We ran harmonic transition-state theory on RPBE//rev-vdW-DF2 on Ir(CH2CHCH2)(CO)2(a) → Ir(CO)2(a) + CH2CHCH2(a) on the iridium (111) surface and found that its log10 of the forward rate constant in s⁻¹ at 200 °C is 2.7, its log10 of the forward rate constant in s⁻¹ at 300 °C is 4.5, its log10 of the forward rate constant in s⁻¹ at 400 °C is 5.8 and its log10 of the site-normalized backward rate constant in s⁻¹ at unit coverages, 300 °C is 3.1.
We ran harmonic transition-state theory on optB88-vdW//rev-vdW-DF2 on C2H2* + O* -> CHC* + OH* on Rh (211) (remark: the same calculation in rev-vdW-DF2 missed its lab check on barriers) and found that its log10 of the forward rate coefficient in s⁻¹ per surface site at 200 °C, for unit coverages of the reactants is 0.6, its log10 of the forward rate coefficient in s⁻¹ per surface site at 300 °C, for unit coverages of the reactants is 2.9, its log10 of the forward rate coefficient in s⁻¹ per surface site at 400 °C, for unit coverages of the reactants is 4.4 and its log10 of the site-normalized backward rate constant in s⁻¹ at unit coverages, 300 °C is -1.9.
When the reaction SiCl2CH3* → CH3* + SiCl2* on Si-terminated NbSi2(10-12) is calculated with harmonic transition-state theory on optB88-vdW//rev-vdW-DF2 (remark: the same calculation in rev-vdW-DF2 missed its lab check on barriers), the log10 of the forward rate constant in s⁻¹ at 200 °C is 0.7, the log10 of the forward rate constant in s⁻¹ at 300 °C is 2.7, the log10 of the forward rate constant in s⁻¹ at 400 °C is 4.1 and the log10 of the site-normalized backward rate constant in s⁻¹ at unit coverages, 300 °C is 2.9.
We ran harmonic transition-state theory on r²SCAN+rVV10//rev-vdW-DF2 on *CH2C → *CHC + *H over Ru(10-11) (remark: the same calculation in rev-vdW-DF2 missed its lab check on barriers) and found that its log10 of the forward rate constant in s⁻¹ at 200 °C is 10.4, its log10 of the forward rate constant in s⁻¹ at 300 °C is 10.9, its log10 of the forward rate constant in s⁻¹ at 400 °C is 11.2 and its log10 of the site-normalized backward rate constant in s⁻¹ at unit coverages, 300 °C is 6.2.
When SiH4* dissociation to SiH3* + H* on Si-terminated RhSi(011), a MnP-type structure indexed with b < a < c is calculated with harmonic transition-state theory on r²SCAN+rVV10//rev-vdW-DF2 (remark: the same calculation in rev-vdW-DF2 missed its lab check on barriers), the log10 of the forward rate constant in s⁻¹ at 200 °C is 11.8, the log10 of the forward rate constant in s⁻¹ at 300 °C is 12.0, the log10 of the forward rate constant in s⁻¹ at 400 °C is 12.2, the log10 of the site-normalized backward rate constant in s⁻¹ at unit coverages, 300 °C is 2.9 and the log10 of the reactive sticking coefficient at 300 °C is 0.0.
When CH3N(C)CH2CNCH2* + O* -> CH3N(C)CH2CNCH* + OH* on Ni (111) is calculated with harmonic transition-state theory on RPBE//rev-vdW-DF2, the log10 of the forward rate coefficient in s⁻¹ per surface site at 200 °C, for unit coverages of the reactants is -0.4, the log10 of the forward rate coefficient in s⁻¹ per surface site at 300 °C, for unit coverages of the reactants is 2.0, the log10 of the forward rate coefficient in s⁻¹ per surface site at 400 °C, for unit coverages of the reactants is 3.7 and the log10 of the site-normalized backward rate constant in s⁻¹ at unit coverages, 300 °C is 2.4.
When SiH3* → SiH2* + H* on the Mo/Si-terminated (110) surface of tetragonal MoSi2 is calculated with harmonic transition-state theory on r²SCAN+rVV10//rev-vdW-DF2 (remark: the same calculation in rev-vdW-DF2 missed its lab check on barriers), the log10 of the forward rate constant in s⁻¹ at 200 °C is 11.4, the log10 of the forward rate constant in s⁻¹ at 300 °C is 11.8, the log10 of the forward rate constant in s⁻¹ at 400 °C is 12.0 and the log10 of the site-normalized backward rate constant in s⁻¹ at unit coverages, 300 °C is 7.9.
When the transformation of surface-bound Mo(NH3)Br3 into surface-bound Mo(HBr)(NH2)Br2 on the Mo/N-terminated (001) facet of β-phase Mo2N is calculated with harmonic transition-state theory on rev-vdW-DF2 (remark: this method missed its lab check on barriers; the barrier may be far too high, as the path may not begin at the reactant's lowest pose; only an estimate, as no saddle converged), the log10 of the forward rate constant in s⁻¹ at 200 °C is -0.2, the log10 of the forward rate constant in s⁻¹ at 300 °C is 2.3, the log10 of the forward rate constant in s⁻¹ at 400 °C is 4.1 and the log10 kr (s⁻¹) for the reverse reaction at 300 °C is 11.3.
We ran harmonic transition-state theory on r²SCAN+rVV10//rev-vdW-DF2 on the reaction Al(acac)I2* → AlI2* + acac* on Al-terminated θ-CuAl2(001) (acac: acetylacetonate) (remark: the same calculation in rev-vdW-DF2 missed its lab check on barriers; an adsorbate has partly split; DFT didn't follow the whole path) and found that its log10 of the forward rate constant in s⁻¹ at 200 °C is 3.4, its log10 of the forward rate constant in s⁻¹ at 300 °C is 5.1 and its log10 of the forward rate constant in s⁻¹ at 400 °C is 6.4.
When CHCHCHCHCCC* + O* -> CCHCHCHCCC* + OH* on Mo (110) is calculated with harmonic transition-state theory on optB88-vdW//rev-vdW-DF2 (remark: the same calculation in rev-vdW-DF2 missed its lab check on barriers), the log10 of the forward rate coefficient in s⁻¹ per surface site at 200 °C, for unit coverages of the reactants is -1.3, the log10 of the forward rate coefficient in s⁻¹ per surface site at 300 °C, for unit coverages of the reactants is 1.2, the log10 of the forward rate coefficient in s⁻¹ per surface site at 400 °C, for unit coverages of the reactants is 3.0 and the log10 of the site-normalized backward rate constant in s⁻¹ at unit coverages, 300 °C is 7.0.
When *BOH → *OH + *B over W(110) is calculated with harmonic transition-state theory on RPBE//rev-vdW-DF2, the log10 of the forward rate constant in s⁻¹ at 200 °C is -2.3, the log10 of the forward rate constant in s⁻¹ at 300 °C is 0.1, the log10 of the forward rate constant in s⁻¹ at 400 °C is 1.8 and the log10 of the site-normalized backward rate constant in s⁻¹ at unit coverages, 300 °C is 4.7.
We ran harmonic transition-state theory on optB88-vdW//rev-vdW-DF2 on the SiCl3N(CH3)2* → SiCl2N(CH3)2* + Cl* step on the Si-terminated PtSi(011) slab (axes b < a < c) (remark: the same calculation in rev-vdW-DF2 missed its lab check on barriers) and found that its log10 of the forward rate constant in s⁻¹ at 200 °C is 5.9, its log10 of the forward rate constant in s⁻¹ at 300 °C is 7.1, its log10 of the forward rate constant in s⁻¹ at 400 °C is 7.9, its log10 of the site-normalized backward rate constant in s⁻¹ at unit coverages, 300 °C is -5.4 and its log10 of the reactive sticking coefficient at 300 °C is -3.6.
We ran harmonic transition-state theory on optB88-vdW//rev-vdW-DF2 on the surface reaction Al(CH3)2F_ads → Al(CH3)F_ads + CH3_ads at the Al/Ni-terminated (110) surface of NiAl (remark: the same calculation in rev-vdW-DF2 missed its lab check on barriers) and found that its log10 of the forward rate constant in s⁻¹ at 200 °C is 9.4, its log10 of the forward rate constant in s⁻¹ at 300 °C is 9.9, its log10 of the forward rate constant in s⁻¹ at 400 °C is 10.3, its log10 of the site-normalized backward rate constant in s⁻¹ at unit coverages, 300 °C is 12.0 and its log10 of the reactive sticking coefficient at 300 °C is 0.0.
We ran harmonic transition-state theory on RPBE//rev-vdW-DF2 on the reaction AlClI* → AlCl* + I* on Al/Co-terminated CoAl(110) (remark: a bond is so stretched that an adsorbate may be little more than its pieces) and found that its log10 of the forward rate constant in s⁻¹ at 200 °C is 11.0, its log10 of the forward rate constant in s⁻¹ at 300 °C is 11.3 and its log10 of the forward rate constant in s⁻¹ at 400 °C is 11.5.
We ran harmonic transition-state theory on optB88-vdW//rev-vdW-DF2 on CH3CCH2(ads) → CH2CCH2(ads) + H(ads) on NiSi(111) with mixed Ni/Si termination (remark: the same calculation in rev-vdW-DF2 missed its lab check on barriers) and found that its log10 of the forward rate constant in s⁻¹ at 200 °C is -2.4, its log10 of the forward rate constant in s⁻¹ at 300 °C is 0.3, its log10 of the forward rate constant in s⁻¹ at 400 °C is 2.2 and its log10 of the site-normalized backward rate constant in s⁻¹ at unit coverages, 300 °C is 2.0.
We ran harmonic transition-state theory on optB88-vdW//rev-vdW-DF2 on SiH2N(CH3)2(a) → SiHN(CH3)2(a) + H(a) on the Si-terminated (10-12) face of TaSi2 (remark: the same calculation in rev-vdW-DF2 missed its lab check on barriers) and found that its log10 of the forward rate constant in s⁻¹ at 200 °C is 8.0, its log10 of the forward rate constant in s⁻¹ at 300 °C is 8.9, its log10 of the forward rate constant in s⁻¹ at 400 °C is 9.5 and its log10 of the site-normalized backward rate constant in s⁻¹ at unit coverages, 300 °C is 9.5.
We ran harmonic transition-state theory on r²SCAN+rVV10//rev-vdW-DF2 on the reaction CH2CHCHC* → CHCHCHC* + H* on Si-terminated ZrSi2(021) (axes c < a < b) (remark: the same calculation in rev-vdW-DF2 missed its lab check on barriers) and found that its log10 of the forward rate constant in s⁻¹ at 200 °C is 1.0, its log10 of the forward rate constant in s⁻¹ at 300 °C is 3.1, its log10 of the forward rate constant in s⁻¹ at 400 °C is 4.5 and its log10 of the site-normalized backward rate constant in s⁻¹ at unit coverages, 300 °C is 3.1.
We ran harmonic transition-state theory on r²SCAN+rVV10//rev-vdW-DF2 on the reaction Ir(acac)3* → Ir(CH3C(O)CHC(CH2)O)(acac)2* + H* on Al/Ir-terminated IrAl(110) (acac: acetylacetonate) (remark: the same calculation in rev-vdW-DF2 missed its lab check on barriers) and found that its log10 of the forward rate constant in s⁻¹ at 200 °C is 10.3, its log10 of the forward rate constant in s⁻¹ at 300 °C is 10.8, its log10 of the forward rate constant in s⁻¹ at 400 °C is 11.2, its log10 of the site-normalized backward rate constant in s⁻¹ at unit coverages, 300 °C is -7.1 and its log10 of the reactive sticking coefficient at 300 °C is 0.0.
When the reaction Sc(cyclo[C(CH2)CHCHCHCH])(MeCp)2* → Sc(MeCp)2* + cyclo[C(CH2)CHCHCHCH]* on Al/Sc-terminated Al3Sc(111) is calculated with harmonic transition-state theory on rev-vdW-DF2 (remark: this method missed its lab check on barriers; a bond is so stretched that an adsorbate may be little more than its pieces; the path may rise further; the path may not begin at the reactant's pose; only an estimate, as no saddle converged), the log10 of the forward rate constant in s⁻¹ at 200 °C is 8.1, the log10 of the forward rate constant in s⁻¹ at 300 °C is 8.9 and the log10 of the forward rate constant in s⁻¹ at 400 °C is 9.5.
When the reaction Ti(N(CH3)2)4* → Ti(CH3NCH2)(N(CH3)2)3* + H* on Si-terminated C49-TiSi2(021) (axes a < c < b) is calculated with harmonic transition-state theory on r²SCAN+rVV10//rev-vdW-DF2 (remark: the same calculation in rev-vdW-DF2 missed its lab check on barriers), the log10 of the forward rate constant in s⁻¹ at 200 °C is 3.0, the log10 of the forward rate constant in s⁻¹ at 300 °C is 4.8, the log10 of the forward rate constant in s⁻¹ at 400 °C is 6.1, the log10 of the site-normalized backward rate constant in s⁻¹ at unit coverages, 300 °C is -3.4 and the log10 of the reactive sticking coefficient at 300 °C is -1.8.
When the dissociation of SiH3OCH(CH2N(CH3)2)(CH3)* into dmap* and SiH3* on the Si-terminated NiSi2(111) surface (dmap: 1-dimethylamino-2-propoxide) is calculated with harmonic transition-state theory on r²SCAN+rVV10//rev-vdW-DF2 (remark: the same calculation in rev-vdW-DF2 missed its lab check on barriers; it probably has a faster way to split), the log10 of the forward rate constant in s⁻¹ at 200 °C is 6.8, the log10 of the forward rate constant in s⁻¹ at 300 °C is 7.6, the log10 of the forward rate constant in s⁻¹ at 400 °C is 8.2, the log10 of the site-normalized backward rate constant in s⁻¹ at unit coverages, 300 °C is -2.8 and the log10 of the reactive sticking coefficient at 300 °C is -2.4.
We ran harmonic transition-state theory on optB88-vdW//rev-vdW-DF2 on the reaction Zn(iPr-amd)(C2H5)* → Zn(C2H5)* + iPr-amd* on Co(0001) (iPr-amd: N,N'-diisopropylacetamidinate) (remark: the same calculation in rev-vdW-DF2 missed its lab check on barriers) and found that its log10 of the forward rate constant in s⁻¹ at 200 °C is 10.4, its log10 of the forward rate constant in s⁻¹ at 300 °C is 10.7, its log10 of the forward rate constant in s⁻¹ at 400 °C is 10.8, its log10 of the site-normalized backward rate constant in s⁻¹ at unit coverages, 300 °C is 7.0 and its log10 of the reactive sticking coefficient at 300 °C is 0.0.
We ran harmonic transition-state theory on rev-vdW-DF2 on the elementary reaction TaNI3* + H* → TaNI2* + HI* on ε-TaN(10-11) with N termination (remark: this method missed its lab check on barriers; the barrier may be too low, as DFT didn't follow the whole path; the saddle is mainly another motion than the bond's breaking) and found that its log10 of the forward rate coefficient in s⁻¹ per surface site at 200 °C, for unit coverages of the reactants is -13.9, its log10 of the forward rate coefficient in s⁻¹ per surface site at 300 °C, for unit coverages of the reactants is -9.0, its log10 of the forward rate coefficient in s⁻¹ per surface site at 400 °C, for unit coverages of the reactants is -5.6 and its log10 of the site-normalized backward rate constant in s⁻¹ at unit coverages, 300 °C is 6.2.
When the elementary step CH2CH* → CH2C* + H* on the Si-terminated (210) surface of TiSi (cell with b < c < a) is calculated with harmonic transition-state theory on r²SCAN+rVV10//rev-vdW-DF2 (remark: the same calculation in rev-vdW-DF2 missed its lab check on barriers), the log10 of the forward rate constant in s⁻¹ at 200 °C is 4.4, the log10 of the forward rate constant in s⁻¹ at 300 °C is 6.0, the log10 of the forward rate constant in s⁻¹ at 400 °C is 7.1 and the log10 of the site-normalized backward rate constant in s⁻¹ at unit coverages, 300 °C is 8.1.